Calculated properties

NiO, nanosheet | DFT-PBEsol | WF 4.92 eV